compound, space group, case, theory, remark, result
"monoclinic Hf₀.₅Zr₀.₅O₂, space group P21/c, doped with lutetium (6.25% of cation sites) and containing 1.56% compensating oxygen vacancies", -, "relaxed lattice parameters and positions (zero stress), one Hf₁₅Zr₁₅Lu₂O₆₃ SQS, no configurational averaging", r2SCAN+rVV10, -, β angle 99.1 °; average volume per cation 34.90 Å3
bare Mo(110) vs. a-SiO₂ (4.1 OH/nm²), -, "initial uptake of Mo(C6H6)2 after the inhibitor bis(dimethylamino)dimethylsilane (100 Pa; a full layer wherever it stays), precursor pressure of 10 Pa", transition-state theory on optB88-vdW//r2SCAN+rVV10 (no better than guessing on published processes), "r2SCAN+rVV10 missed its lab check on sticking probabilities; first steps on ideal surfaces, not a film's selectivity; one patch of a glass that a learned potential made; the limits are for a further step that takes 1 s or no time; the slab has a lower form; this approach missed its lab check on selectivity; uptake on Mo(110) may be too high; uptake on SiO2 is rough", "lower bound on log10(r_uptake on Mo(110) / r_uptake on SiO₂) at 150 °C 3.8; orders of magnitude by which uptake on Mo(110) is faster than on SiO₂ at 150 °C, upper limit 5.5"
Al₂Au, Fm3̄m, Au monovacancy, LAK + defect scattering theory, not checked against measurements; spin-orbit coupling would change it, residual resistivity per atomic percent in the dilute limit 6.54 μΩ cm per at.%
"CH₂NHC* -> CH₂NC* + H* on δ-Ni₂Si(100) with Ni termination, in the b < a < c setting", -, -, harmonic transition-state theory on RPBE//rev-vdW-DF2, -, "log10(k1/s⁻¹), forward step, T = 200 °C 6.8; log10(k1/s⁻¹), forward step, T = 300 °C 8.0; log10(k1/s⁻¹), forward step, T = 400 °C 8.9; log10(k_rev/s⁻¹) at 300 °C, per site at unit coverages 0.7"
CH₃CCH(ads) → CH₃CC(ads) + H(ads) on ε-TaN(101̄1) (N termination), -, -, harmonic transition-state theory on RPBE//rev-vdW-DF2, -, "log10(k1/s⁻¹), forward step, T = 200 °C 1.0; log10(k1/s⁻¹), forward step, T = 300 °C 3.3; log10(k1/s⁻¹), forward step, T = 400 °C 4.9; log10(k_rev/s⁻¹) at 300 °C, per site at unit coverages 2.7; log10 of the reactive sticking probability at 300 °C 0.0"
gas-phase dissociative electron attachment e⁻ + GeMeF3 → GeMeF2⁻ + F, -, -, PBE0-D3(BJ)//ωB97X-D3(BJ), not checked against measurements, thermodynamic threshold energy at 0 K 2.97 eV
bare Ru(0001), -, "O atom (in CO; bonded to C) of the adsorbed product of the step Ru(dmbd)(CO)3 → Ru(dmbd)(CO)2* + CO* (dmbd = 2,3-dimethylbutadiene), coverage 0.99 per nm²", PBEsol ΔSCF on r2SCAN+rVV10 geometries, not checked against measurements; the product may have lower forms, work-function-corrected O 1s binding-energy shift (φ of the adsorbate-free surface added) relative to C-bound O in the free Ru(dmbd)(CO)₃ molecule -3.61 eV
an extra Ga atom in amorphous Al2O3, -, Fermi level at mid-gap, PBEsol on r2SCAN geometries, not checked against measurements; a learned potential made the glass; this method may prefer other sites, minimum-energy charge state q 1 e
interstitial-type O defect near the boundary of non-crystalline HfO₂ on non-crystalline InGaZn₄O₇, -, "host a-HfO₂, depth from interface 1: 1.2 Å, bonded neighbors: 2 O at q = +2, 2 Hf and 1 Zn at q = -2", HSE06, one site in one model; the defect moves or rebonds away from this site; its depth differs with its charge; this method missed its lab check; includes rebonding, mass-weighted structural difference between the equilibrium geometries in charge states +2 and 0 22.0 amu^½ Å
hydrogenated amorphous SiC with 42 atomic percent hydrogen (simulated as Si₄₀C₄₄H₆₀), -, "reaction Si-Si + H2O → Si-OH + H-Si of one molecule with one Si-Si bond, cleaving one typical 2.41 Å bond, attacked Si center with 3 C and 1 Si ligands, leaving Si with 3 C and 1 Si, angles to the bond at the leaving atom 100°, 104° and 118°", r2SCAN+rVV10, the glass is a bond-switching model, ZPE correction to the energy of the reactant complex (relative to the isolated molecule and pristine glass) 0.06 eV; zero-point contribution to the energy of reaction (referenced to the isolated molecule and pristine glass) 0.07 eV
bare Co(0001), -, "reaction Hacac → acac* + H* (by O-H scission; Hacac = acetylacetone (enol)), 0.84 nm² cell", rev-vdW-DF2//r2SCAN+rVV10, r2SCAN+rVV10 missed its lab check on barriers, ΔE‡ (from the adsorbed state) 0.65 eV; ETS relative to the separated reactants -0.36 eV
MoOBr₄* dissociation to MoBr₄* + O* over the hexagonal MoSi₂(101̄1) surface with Si termination, -, -, harmonic transition-state theory on RPBE//rev-vdW-DF2, "the surface itself rearranges; only an estimate, as no saddle converged; further bonds break past the saddle", "log10(k1/s⁻¹), forward step, T = 200 °C 9.1; log10(k1/s⁻¹), forward step, T = 300 °C 9.8; log10(k1/s⁻¹), forward step, T = 400 °C 10.3; log10(k_rev/s⁻¹) at 300 °C, per site at unit coverages 4.3"
a-HfO₂ with an OH site density of 6.7 sites/nm², -, "reaction Hf(NMe2)4 → HfC8H24N4(H)* (in which the surface's O-H bond parts, with what it took from the surface in brackets; Hf(NMe2)4 = tetrakis(dimethylamido)hafnium) at a full inhibitor layer of pivalic acid (bound by tBuCOOH + OH* → C5H9O2* + H2O; 3.3 per nm²), less one molecule per cell,, supercell area 1.19 nm², p_gas = 10 Pa", transition-state theory on HSE06-D3(BJ)//r2SCAN+rVV10, "not checked against measurements; a product has no bond to the surface, and might desorb; an unconfirmed saddle; one patch of a glass that a learned potential made; the product can fall back, so it assumes a further step that takes 1 s; with estimated vibrations", "log10(net TOF / s⁻¹) at 150 °C, without competing reactions -14.8; log10(net TOF / s⁻¹) at 250 °C, without competing reactions -16.0; log10(net TOF / s⁻¹) at 350 °C, without competing reactions -16.8"
O–Si bond scission of SiO* to O* + Si* over Ir(111), -, -, optB88-vdW//rev-vdW-DF2, not checked against measurements, ΔE_rxn (species adsorbed separately) 0.54 eV
Co substituting for Si at the coincidence interface of Si-terminated CoSi2(111) with N-terminated wurtzite AlN(000-1), -, "one antisite atom per 1.10 nm², matched at 9:13 surface cells, rotated by 13.9°, AlN strained by 0.7% and 0.7%", r2SCAN, "not checked against measurements; an idealized interface, with no sites tried inside the AlN; the antisite atom relaxes over 1 Å off that site", "lowest segregation energy, referenced to a substitutional site in bulk CoSi₂ (negative values favour segregation) -0.86 eV"
GaN, -, "Ag dopant on a Ga site, overall spin moment 1 μB when the defect charge is -1, 0 μB when it is -2, metastable arrangement when it is -1", DD-r2SCAN, such values missed their lab check, "reorganization energy in charge state -1, from the optimized geometry of charge state -2 0.45 eV; Huang-Rhys parameter for charge state -1, from the relaxed geometry of charge state -2 8.4; effective phonon frequency ħΩ for charge state -1 in the -1/-2 configuration coordinate diagram 45 meV; reorganization energy in charge state -2, from the optimized geometry of charge state -1 0.47 eV; Huang-Rhys parameter for charge state -2, from the relaxed geometry of charge state -1 8.7; effective phonon frequency ħΩ for charge state -2 in the -1/-2 configuration coordinate diagram 46 meV"
"monoclinic ZrO₂, space group P21/c, doped with magnesium (3.12% of cation sites) and containing 1.56% compensating oxygen vacancies", -, "film constrained in plane to the (111) net of the polar phase, biaxially strained by +3%, own lowest-energy orientation, alloy modeled by one Zr₃₁MgO₆₃ SQS", r2SCAN+rVV10, not checked against measurements, "shortest edge length of the pseudo-cubic unit cell 5.002 Å; pseudocubic lattice parameter bpc, with apc ≤ bpc ≤ cpc 5.164 Å; longest edge of the pseudocubic cell 5.351 Å"
amorphous SiO2 with 4.1 OH per nm², -, "reaction [C5H9O2]* + HfCl4 → Cl* + [C5H9O2]HfCl3 at a full inhibitor layer of pivalic acid (bound by tBuCOOH + OH* → C5H9O2* + H2O; 2.8 per nm²), 1.45 nm² cell", ωB97M-V//r2SCAN+rVV10, not checked against measurements; a higher saddle may lie on the way; one patch of a glass that a learned potential made; the slab has a lower form, ETS relative to the separated reactants -0.01 eV; ΔE‡ (from the adsorbed state) 1.33 eV
"antipolar orthorhombic (Pbca) HfO2 with Y on 6.25% of the cation sites, Sc on 6.25% of the cation sites and compensating vacancies on 3.12% of the O sites", -, "stress-free, one quasi-random Hf28Y2Sc2O62 cell", r2SCAN+rVV10, -, effective coordination number of Y 6.9; mean bond length around Y 2.289 Å; effective coordination number of Hf 6.5; mean bond length around Hf 2.121 Å; effective coordination number of Sc 6.3; mean bond length around Sc 2.137 Å
a-InGaZnO₄ obtained at a quenching rate of 270 K ps⁻¹, -, "Ga atom (neighbours O at 1.81, 1.89, 1.95 and 2.17 Å; H at 1.58 Å; nearest metal Zn at 2.88 Å; 1.58 Å from the defect) at interstitial H (charge -1; as H on metal; nearest metals Ga at 1.6 Å, Ga at 2.2 Å, In at 2.2 Å, Ga at 2.8 Å and Zn at 3.0 Å)", HSE06 on r2SCAN geometries, such values missed their lab check; a learned potential made the glass; usually not the lowest form at this charge, ⁷¹Ga quadrupolar coupling constant C_Q 15.9 MHz; asymmetry parameter η of the electric field gradient tensor 0.75
gas-phase reaction TeEt2 → TeHEt + C2H4, -, -, ωB97M(2)//PBE0-D3(BJ), not checked against measurements, ΔH_rxn at 298 K 100.8 kJ mol⁻¹
the gas-phase dissociation GaMe(NH2)2⁻ → Ga(NH2)2 + CH3⁻, -, -, ωB97M-V//ωB97X-D3(BJ), not checked against measurements; the ion is at best metastable, dissociation energy at 0 K 2.94 eV
arsenic-doped 2H-MoS₂ (P63/mmc) at a doping level of 3.7×10²⁰ atoms/cm³ (1% S-site substitution), -, "bulk layered structure, periodically repeated neutral impurities, r2SCAN+rVV10 lattice of the pure host, spin-orbit coupling not included", TASK on r2SCAN+rVV10 geometries, not checked against measurements, penetration of the Fermi level into the valence band 0.236 eV; distance of the Fermi level below the bottom of the conduction band 1.426 eV
the reaction 4 Zn(C2H5)2(g) + 2 MoOCl3(g) → Mo(s) + MoO2Cl2(g) + 4 Zn(C2H5)Cl(g) + 4 C2H4(g) + 2 H2(g), -, -, CCSD(T) with measured sublimation enthalpies, -, heat of reaction at 298 K (ΔH) -1.69 eV
clean (110) surface of tungsten, -, "reaction Hf(NMe2)4 → Hf(NMe2)3* + NMe2* (Hf(NMe2)4 = tetrakis(dimethylamido)hafnium) at a full inhibitor layer of butanal (bound by butanal → C4H7O* + ½ H2; 4.0 per nm²), supercell area 1.48 nm², p_gas = 10 Pa", transition-state theory on rev-vdW-DF2//r2SCAN+rVV10, "not checked against measurements; a higher saddle may lie on the way; the inhibitors move aside, over an unknown barrier; with estimated vibrations", "log10(net TOF / s⁻¹) at 150 °C, without competing reactions -41.2; log10(net TOF / s⁻¹) at 250 °C, without competing reactions -34.7; log10(net TOF / s⁻¹) at 350 °C, without competing reactions -30.2"
corundum (Al₂O₃), -, "P dopant on an Al site, charge +1, spin 1/2, about C3 symmetry, nucleus: Al with 6 O at 1.83 to 1.97 Å, 3.67 Å from the atom with the most spin, mean of 3 alike", HSE06, this charge is never the stable one; the isotropic part lacks core polarization, aluminum-27 A-tensor principal value closest to zero 4.20 MHz; intermediate-magnitude principal component of A(²⁷Al) 4.71 MHz; principal ²⁷Al hyperfine coupling of largest magnitude 7.19 MHz
"SiCl₃CH₂CHCH₂* -> SiCl₂CH₂CHCH₂* + Cl* on PtSi(011) with Si termination, in the b < a < c setting", -, -, RPBE//rev-vdW-DF2, -, activation energy from the adsorbed reactant 1.15 eV; transition-state energy referenced to the vapour-phase reactant 0.41 eV
diffusion of Bi through the fcc Cu lattice, -, -, RPBE, the same calculation in r2SCAN missed its lab check, Em(Bi_Cu–V_Cu) 0.78 eV
single Ir atom on suspended single-layer 1H-WS₂ with one V_S in the top face, -, -, HSE06+rVV10 on r2SCAN+rVV10 geometries, the same calculation in r2SCAN+rVV10 missed its lab check, "E_ads at the most favorable site, referenced to the isolated atom, positive for binding 5.52 eV; ETS − E_free atom for penetration through the sheet -0.30 eV; energy at the most stable site relative to an adatom on the pristine sheet -2.83 eV; relative energy of the pass-through transition state (zero: adatom on pristine sheet) 2.39 eV"
gas-phase dissociation MoCl2(NMe2)⁺ → MoCl(NMe2)⁺ + Cl, -, -, ωB97M-V//ωB97X-D3(BJ), not checked against measurements, dissociation energy at 0 K 3.51 eV
"samarium-doped Hf₀.₅Zr₀.₅O₂ in the polar Pca2_1 phase, Sm on 6.25% of cation sites with compensating V_O on 1.56% of O sites", -, "relaxed lattice parameters and positions (zero stress), one Hf₁₅Zr₁₅Sm₂O₆₃ SQS, no configurational averaging", r2SCAN, not checked against measurements, orientationally averaged ε∞ 4.82
Au adatom on a freestanding 2H-WSe₂ monolayer, -, -, dielectric-dependent range-separated hybrid r2SCAN, such values missed their lab check, trap level Et − Ev (+1/0) 0.38 eV; trap depth Ec − Et (+1/0) 2.19 eV; charge-state transition energy E(+1/0) on the absolute vacuum scale -5.38 eV; trap level Et − Ev (0/-1) 1.90 eV; trap depth Ec − Et (0/-1) 0.68 eV; charge-state transition energy E(0/-1) on the absolute vacuum scale -3.87 eV